DFT results

With r2SCAN, we obtain for amorphous Al55Y26Sr19 oxide (remark: a learned potential made the glass) a static dielectric constant of 11.7.